Computed values

Crystal & Symmetry & System & Theory & Remark & Density of states within about 0.4 eV of the Fermi energy [states/eV per atom] \\
\hline
WSTe & Pm, No. 6 & - & r²SCAN+rVV10 & - & 0.256 \\
B2 MgSc & - & Li_{Mg} center, substitution level 1/16 & r²SCAN+SOC & - & 1.030 \\
Hf5Zr2N7 & Immm & O substituting for N (site 3 of 4), 7.14% O & LAK & - & 0.297 \\
HfTaV4 & F-43m, No. 216 & Mo_{Ta} center, substitution level 1/4 & DFT-PBE & doubtful & 1.388 \\
YCI & - & atomically thin sheet & DFT (r2SCAN) & - & 0.249 \\
Hf3Si3P8 & Imm2, No. 44 & neutral Va_{P} center (site 2 of 4), 28-atom host supercell & DFT (r2SCAN) & - & 0.285 \\
Ti2C & I41/amd & - & DFT-PBEsol & - & 0.738 \\
C15 ZrMo2 & Fd-3m & Nb substituting for Mo, 6.25% Nb & DFT-PBEsol & - & 0.654 \\
CoRuAl2 & Fm-3m, No. 225 & neutral Al_{Co} center, 32-atom host supercell & MS2 & - & 0.272 \\
Mo2Pt4NiSi5 & Pm, No. 6 & - & DFT (r2SCAN) & - & 0.433 \\
Mg3Sn & Pm-3m, No. 221 & - & WC & doubtful & 0.431 \\
WTi3C4 & R-3m, No. 166 & neutral W_{Ti} center (site 2 of 2), 32-atom host supercell & r²SCAN+D3(BJ)-ATM & - & 0.297 \\
Ti5AlSiC3 & R3m & neutral Al-on-Si antisite, 40-atom cell & MS2 & - & 0.312 \\
HfTaSi & Amm2, No. 38 & - & WC & doubtful: the average over energy may be far from the value at the Fermi level itself, and can even change the other way & 0.649 \\
ZrZnP & P31m, No. 157 & - & DFT (LDA) & - & 0.534 \\
AlCu & R-3m, No. 166 & neutral Al_{Cu} center, 32-atom host supercell & PBE+D3(BJ) & - & 0.319 \\
Si7C4Ge3 & R3m & P substituting for C (site 4 of 4), 8.33% P & DFT (LDA) & - & 0.206 \\
TaSiC2 & P3m1 & neutral C interstitial, 36-atom cell & RPBE & - & 0.302 \\
HfTiSi4 & Amm2 & Al substituting for Si (site 3 of 4), 25% Al & DFT (r2SCAN) & - & 0.291 \\
NbWO4 & Cmmm, No. 65 & neutral Va_{W} center, 24-atom host supercell & RPBE & - & 0.329 \\
PbSiGe2 & P-4m2, No. 115 & Ga_{Si} center, 12.5% Ga substitution & DFT-PBEsol & - & 0.157 \\
Pt2Al3 & P-3m1, No. 164 & Ni_{Pt} center, substitution level 1/12 & DFT (LDA) & - & 0.197 \\
AlB2-type molybdenum diboride & - & - & DFT-PBEsol & - & 0.494 \\
NiTi & P21/m & Ag substituting for Ni, under -1.5% of biaxial strain in the (010) plane, 8.33% Ag & DFT-PBE & - & 0.976 \\